Crystal & Symmetry & Case & Method & Remark & Result \\
\hline
C40 CrSi2 & P6222 & - & PBEsol+DMFT & - & largest paramagnetic-state d-shell local moment at long times 0.000 μB; max. instantaneous d moment 1.808 μB \\
SrCuAs & P6_3/mmc, hexagonal & palladium on the copper site (Pd_Cu), substituted fraction x = 1/8 & PBEsol & - & DOS within ~0.4 eV of E_F 0.145 states/eV per atom \\
Pt5SSe4Te5 & P3m1, trigonal & neutral copper interstitial (Cu_i), 45-atom cell, chemical potentials of the pure elements & optB88-vdW & doubtful: it includes the strain energy of another functional's geometry & energy of formation 1.07 eV \\
Au & C2/m, monoclinic & substitutional palladium atom (Pd_Au) (site 2 of 2), substituted fraction x = 1/27 & MACE-MPA-0 (machine-learned potential) & - & energy of substitution -0.30 eV \\